DFT results

We ran r²SCAN on Bi2InPd7As2 (C2/m, monoclinic) and found that its D(EF) with spin-orbit interaction is 0.39 per eV per atom.
We ran r²SCAN on PuPd2GeSi (I4mm) and found that its D(EF) with spin-orbit interaction is 0.85 per eV per atom.
When Mg3ZnSn3 (Cmmm) is calculated with r²SCAN, the D(EF) with spin-orbit interaction is 0.36 per eV per atom.
When InTh2 (I4/mcm, tetragonal) is calculated with r²SCAN, the D(EF) with spin-orbit interaction is 0.78 per eV per atom.